Calculated properties

When cubic Ac2NiMnO6 in Fm-3m (carriers: electrons) is calculated with HSE06 (remark: without spin-orbit coupling), the min[E_CB2(k) − E_CB1(k)] for k near the CBM (HSE06) is 1.89 eV and the smallest HSE06 direct gap between the first and second conduction bands near the band edge (up to 5 eV) is 1.89 eV. We ran r2SCAN on the (01-14) surface of Hf2TaC2N in P-3m1 and found that its surface formation energy is 1.77 J m⁻². When Ta4Nb2Fe7H3 in R32 is calculated with r2SCAN, the shear modulus is 85 GPa and the Young's modulus E is 219 GPa. We ran HSE06 on orthorhombic Li3FeN2 (lithium nitridoferrate(III)) in Ibam and found that its calculated bandgap is 3.12 eV. We ran r2SCAN+rVV10 on triclinic Cu4(SO4)Te in P-1 and found that its cell volume per atom is 13.5 Å^3/atom. We ran r2SCAN on monoclinic Sr3HfO5 in P2/c and found that its ρ_calc is 6.05 g cm⁻³, its formation energy with respect to competing phases is 44 meV atom⁻¹ and its energy of cohesion is 6.19 eV atom⁻¹. When hexagonal Zr5GaBi in P-6 (spin polarisation off) is calculated with r2SCAN, the cell volume per atom is 22.5 Å^3/atom. We ran r2SCAN on Rb4LiInSn3 in Cc and found that its E_form is -0.35 eV atom⁻¹. When trigonal ScGe3As5 in P3m1 is calculated with r2SCAN+rVV10, the ρ_calc is 5.19 g cm⁻³, the formation energy with respect to competing phases is 91 meV atom⁻¹, the energy of cohesion is 3.83 eV atom⁻¹ and the density of states at the Fermi energy is 0.11 per eV per atom. When Sr3Cu2Tc3O10 in P1 is calculated with r2SCAN+U, the bulk modulus is 172 GPa. We ran r2SCAN+rVV10 on tetragonal TiMnAuP in P4/nmm and found that its E_form is -0.78 eV atom⁻¹. When monoclinic (AsF3)(BF3) in P21 is calculated with r2SCAN+rVV10, the cell volume per atom is 15.5 Å^3/atom. We ran r2SCAN+rVV10 on monoclinic GeTa2Te6 in P21/c and found that its cell volume per atom is 28.4 Å^3/atom. When hexagonal GeN in P63/mmc is calculated with r2SCAN, the cell volume per atom is 13.6 Å^3/atom. When monoclinic CuNiCoFeO4 in P21/c is calculated with r2SCAN+U, the total magnetic moment per atom is 0.00 Bohr magnetons per atom. We ran PBEsol+DMFT at 600 K with a fixed double counting on Heusler compound Ru2CrSi (double counting: fixed, bands: pbesol, kelvin: 600) and found that its spectral weight on magnetic ions normalised to the total at the poorer edge of the DMFT energy gap, assigned 0 if there is no gap or a broad band sets it is 43 %.